First-principles data

According to DD-PBE0, the nitrogen-on-oxygen substitutional defect in InGaZnO₄ (amorphous, 270 K/ps cooling) (O site originally coordinated by two Ga at 1.90 and 2.04 Å and two In at 2.12 and 2.30 Å) (remark: a learned potential made the glass; not checked against measurements, and a related check on crystals missed; one site in one model) has a reaction energy for filling the oxygen vacancy with ½N₂ (charge state 0 → -1, Fermi level at the CBM, negative if favorable) of -0.32 eV and a reaction energy for filling the oxygen vacancy with ½N₂ (charge state +2 → -1, Fermi level at the CBM, negative if favorable) of 0.11 eV. According to HISS, amorphous gallium zinc oxide (2:1 Ga:Zn) with one O replaced by Cl (O site originally coordinated by two Ga at 1.82 and 1.84 Å and one Zn at 1.95 Å) (remark: a learned potential made the glass; not checked against measurements; one site in one model; includes a lasting rearrangement of the glass) has a reaction energy for filling the oxygen vacancy with ½Cl₂ (charge state 0 → +1, Fermi level at the CBM, negative if favorable) of -0.78 eV and a reaction energy for filling the oxygen vacancy with ½Cl₂ (charge state +2 → +1, Fermi level at the CBM, negative if favorable) of -2.44 eV. At the r2SCAN meta-GGA level, N on O's site in amorphous Ga2O3 (at an O site originally bonded to Ga at 1.82 Å, Ga at 1.87 Å, Ga at 2.16 Å) (remark: a learned potential made the glass; not checked against measurements, and a related check on crystals missed; one site in one model) shows a reaction energy for filling the oxygen vacancy with ½N₂ (charge state 0 → -1, Fermi level at the CBM, negative if favorable) of -0.79 eV and a reaction energy for filling the oxygen vacancy with ½N₂ (charge state +2 → -1, Fermi level at the CBM, negative if favorable) of -1.67 eV. According to HSE06 hybrid DFT, a-InGaZnO (In:Ga:Zn = 1:1:2) with one O atom replaced by Cl (O site originally coordinated by Ga (1.90 Å), two Zn (2.08 and 2.25 Å) and In (2.09 Å)) (remark: a learned potential made the glass; not checked against measurements; one site in one model) has a reaction energy for filling the oxygen vacancy with ½Cl₂ (charge state 0 → +1, Fermi level at the CBM, negative if favorable) of -1.39 eV and a reaction energy for filling the oxygen vacancy with ½Cl₂ (charge state +2 → +1, Fermi level at the CBM, negative if favorable) of -1.61 eV. At the r2SCAN meta-GGA level, F on O's site in amorphous In-Zn oxide (In:Zn = 5:1) (at an O site originally bonded to Zn at 2.07 Å, In at 2.16 Å, In at 2.19 Å, In at 2.33 Å) (remark: a learned potential made the glass; not checked against measurements; one site in one model) shows a reaction energy for filling the oxygen vacancy with ½F₂ (charge state 0 → +1, Fermi level at the CBM, negative if favorable) of -5.29 eV and a reaction energy for filling the oxygen vacancy with ½F₂ (charge state +2 → +1, Fermi level at the CBM, negative if favorable) of -3.42 eV. According to r2SCAN meta-GGA, amorphous indium zinc oxide (2:1 In:Zn) with one O replaced by N (averaged over sites) (remark: a learned potential made the glass; not checked against measurements, and a related check on crystals missed) has a reaction energy for filling the oxygen vacancy with ½N₂ (charge state +2 → -1, Fermi level at the CBM, negative if favorable) of 2.49 eV. According to r2SCAN meta-GGA, amorphous indium gallium oxide (1:5 In:Ga) with one O replaced by F (in place of an O atom that was bonded to four Ga atoms at 1.89, 1.93, 2.06 and 2.28 Å) (remark: a learned potential made the glass; not checked against measurements; one site in one model; includes a lasting rearrangement of the glass) has a reaction energy for filling the oxygen vacancy with ½F₂ (charge state 0 → +1, Fermi level at the CBM, negative if favorable) of -5.16 eV and a reaction energy for filling the oxygen vacancy with ½F₂ (charge state +2 → +1, Fermi level at the CBM, negative if favorable) of -4.47 eV. At the HSE06 hybrid DFT level, N on O's site in amorphous In-Ga oxide (In:Ga = 1:2) (at an O site originally bonded to Ga at 1.79 Å, Ga at 1.83 Å) (remark: a learned potential made the glass; not checked against measurements, and a related check on crystals missed; one site in one model) shows a reaction energy for filling the oxygen vacancy with ½N₂ (charge state 0 → -1, Fermi level at the CBM, negative if favorable) of 0.77 eV and a reaction energy for filling the oxygen vacancy with ½N₂ (charge state +2 → -1, Fermi level at the CBM, negative if favorable) of -1.67 eV. According to DD-PBE0, amorphous gallium zinc oxide (5:1 Ga:Zn) with one O replaced by F (O site, first coordination shell in the undefected structure: 3 Ga at 1.84, 1.92, 1.96 Å) (remark: a learned potential made the glass; not checked against measurements; one site in one model) has a reaction energy for filling the oxygen vacancy with ½F₂ (charge state 0 → +1, Fermi level at the CBM, negative if favorable) of -3.90 eV and a reaction energy for filling the oxygen vacancy with ½F₂ (charge state +2 → +1, Fermi level at the CBM, negative if favorable) of -5.25 eV. At the HSE06 hybrid DFT level, N on O's site in amorphous In2O3 (at an O site originally bonded to In at 2.09 Å, In at 2.14 Å, In at 2.17 Å) (remark: a learned potential made the glass; not checked against measurements, and a related check on crystals missed; one site in one model) shows a reaction energy for filling the oxygen vacancy with ½N₂ (charge state +2 → -1, Fermi level at the CBM, negative if favorable) of 3.22 eV. At the DD-PBE0 level, Cl on O's site in amorphous In-Zn oxide (In:Zn = 1:3) (mean over sites) (remark: a learned potential made the glass; not checked against measurements) shows a reaction energy for filling the oxygen vacancy with ½Cl₂ (charge state 0 → +1, Fermi level at the CBM, negative if favorable) of -1.61 eV and a reaction energy for filling the oxygen vacancy with ½Cl₂ (charge state +2 → +1, Fermi level at the CBM, negative if favorable) of -1.62 eV. According to DD-PBE0, amorphous indium gallium oxide (1:1 In:Ga) with one O replaced by Cl (O site originally coordinated by two Ga at 1.98 and 2.04 Å and two In at 2.16 and 2.54 Å) (remark: a learned potential made the glass; not checked against measurements; one site in one model) has a reaction energy for filling the oxygen vacancy with ½Cl₂ (charge state 0 → +1, Fermi level at the CBM, negative if favorable) of -2.10 eV and a reaction energy for filling the oxygen vacancy with ½Cl₂ (charge state +2 → +1, Fermi level at the CBM, negative if favorable) of -3.02 eV. According to HISS, a-InGaZnO (In:Ga:Zn = 2:1:2) with one O atom replaced by N (averaged over sites) (remark: a learned potential made the glass; not checked against measurements, and a related check on crystals missed) has a reaction energy for filling the oxygen vacancy with ½N₂ (charge state 0 → -1, Fermi level at the CBM, negative if favorable) of -0.23 eV and a reaction energy for filling the oxygen vacancy with ½N₂ (charge state +2 → -1, Fermi level at the CBM, negative if favorable) of -0.66 eV. At the HISS level, a-InGaZnO (In:Ga:Zn = 5:1:3) with one O atom replaced by N (O site, original bond lengths 1.85 Å (Ga), 1.94 Å (Zn), 1.95 Å (Zn)) (remark: a learned potential made the glass; not checked against measurements, and a related check on crystals missed; one site in one model) shows a reaction energy for filling the oxygen vacancy with ½N₂ (charge state 0 → -1, Fermi level at the CBM, negative if favorable) of -1.00 eV and a reaction energy for filling the oxygen vacancy with ½N₂ (charge state +2 → -1, Fermi level at the CBM, negative if favorable) of -1.30 eV. At the HISS level, Cl on O's site in amorphous In-Zn oxide (In:Zn = 1:5) (at an O site originally bonded to Zn at 1.96 Å, Zn at 1.98 Å, Zn at 2.00 Å, In at 2.23 Å) (remark: a learned potential made the glass; not checked against measurements; one site in one model) shows a reaction energy for filling the oxygen vacancy with ½Cl₂ (charge state 0 → +1, Fermi level at the CBM, negative if favorable) of -2.22 eV and a reaction energy for filling the oxygen vacancy with ½Cl₂ (charge state +2 → +1, Fermi level at the CBM, negative if favorable) of -2.95 eV. According to DD-PBE0, a-InGaZnO (In:Ga:Zn = 5:1:6) with one O atom replaced by Cl (O site, original bond lengths 1.84 Å (Ga), 2.06 Å (In), 2.16 Å (In)) (remark: a learned potential made the glass; not checked against measurements; one site in one model) has a reaction energy for filling the oxygen vacancy with ½Cl₂ (charge state 0 → +1, Fermi level at the CBM, negative if favorable) of -0.44 eV and a reaction energy for filling the oxygen vacancy with ½Cl₂ (charge state +2 → +1, Fermi level at the CBM, negative if favorable) of -1.82 eV. According to DD-PBE0, amorphous indium zinc oxide (1:1 In:Zn) with one O replaced by N (where the host O had one 1.93 Å bond to Zn and three bonds to In of 2.11, 2.13 and 2.62 Å) (remark: a learned potential made the glass; not checked against measurements, and a related check on crystals missed; one site in one model) has a reaction energy for filling the oxygen vacancy with ½N₂ (charge state 0 → -1, Fermi level at the CBM, negative if favorable) of 0.59 eV and a reaction energy for filling the oxygen vacancy with ½N₂ (charge state +2 → -1, Fermi level at the CBM, negative if favorable) of 0.01 eV. At the HSE06 hybrid DFT level, a-InGaZnO (In:Ga:Zn = 3:1:2) with one O atom replaced by F (where the host O had one 1.95 Å bond to Ga and three bonds to In of 2.08, 2.19 and 2.27 Å) (remark: a learned potential made the glass; not checked against measurements; one site in one model) shows a reaction energy for filling the oxygen vacancy with ½F₂ (charge state 0 → +1, Fermi level at the CBM, negative if favorable) of -3.30 eV and a reaction energy for filling the oxygen vacancy with ½F₂ (charge state +2 → +1, Fermi level at the CBM, negative if favorable) of -4.61 eV. According to HSE06 hybrid DFT, a-InGaZnO (In:Ga:Zn = 2:1:3) with one O atom replaced by N (O site originally coordinated by two Zn at 1.88 and 1.92 Å and one In at 2.04 Å) (remark: a learned potential made the glass; not checked against measurements, and a related check on crystals missed; one site in one model) has a reaction energy for filling the oxygen vacancy with ½N₂ (charge state 0 → -1, Fermi level at the CBM, negative if favorable) of 1.25 eV and a reaction energy for filling the oxygen vacancy with ½N₂ (charge state +2 → -1, Fermi level at the CBM, negative if favorable) of 1.03 eV. According to r2SCAN meta-GGA, a-InGaZnO (In:Ga:Zn = 10:1:1) with one O atom replaced by N (in place of an O atom that was bonded to four In atoms at 2.15, 2.15, 2.21 and 2.21 Å) (remark: a learned potential made the glass; not checked against measurements, and a related check on crystals missed; one site in one model) has a reaction energy for filling the oxygen vacancy with ½N₂ (charge state 0 → -1, Fermi level at the CBM, negative if favorable) of 0.16 eV and a reaction energy for filling the oxygen vacancy with ½N₂ (charge state +2 → -1, Fermi level at the CBM, negative if favorable) of 0.25 eV. At the HISS level, a-InGaZnO (In:Ga:Zn = 1:3:6) with one O atom replaced by F (where the removed O had bonds to Ga (1.85 Å), Zn (1.96 and 2.05 Å) and In (2.63 Å)) (remark: a learned potential made the glass; not checked against measurements; one site in one model) shows a reaction energy for filling the oxygen vacancy with ½F₂ (charge state 0 → +1, Fermi level at the CBM, negative if favorable) of -4.25 eV and a reaction energy for filling the oxygen vacancy with ½F₂ (charge state +2 → +1, Fermi level at the CBM, negative if favorable) of -4.77 eV. According to HSE06 (relaxed in HSE06), a-InGaZnO (In:Ga:Zn = 1:3:2) with one O atom replaced by N (where the host O had one 1.82 Å bond to Ga and three bonds to Zn of 1.99, 2.00 and 2.02 Å) (remark: a learned potential made the glass; not checked against measurements, and a related check on crystals missed; one site in one model) has a reaction energy for filling the oxygen vacancy with ½N₂ (charge state 0 → -1, Fermi level at the CBM, negative if favorable) of -0.05 eV and a reaction energy for filling the oxygen vacancy with ½N₂ (charge state +2 → -1, Fermi level at the CBM, negative if favorable) of -0.49 eV. According to DD-PBE0, a-InGaZnO (In:Ga:Zn = 1:4:1) with one O atom replaced by F (O site with Ga–O = 1.91 Å, Zn–O = 1.92 Å and In–O = 2.44 Å before defect formation) (remark: a learned potential made the glass; not checked against measurements; one site in one model) has a reaction energy for filling the oxygen vacancy with ½F₂ (charge state 0 → +1, Fermi level at the CBM, negative if favorable) of -4.32 eV and a reaction energy for filling the oxygen vacancy with ½F₂ (charge state +2 → +1, Fermi level at the CBM, negative if favorable) of -4.96 eV. According to HSE06 (relaxed in HSE06), a-InGaZnO (In:Ga:Zn = 1:2:1) with one O atom replaced by N (O site originally coordinated by two Ga at 1.82 and 1.90 Å and one In at 2.20 Å) (remark: a learned potential made the glass; not checked against measurements, and a related check on crystals missed; one site in one model) has a reaction energy for filling the oxygen vacancy with ½N₂ (charge state 0 → -1, Fermi level at the CBM, negative if favorable) of 0.03 eV and a reaction energy for filling the oxygen vacancy with ½N₂ (charge state +2 → -1, Fermi level at the CBM, negative if favorable) of -0.03 eV.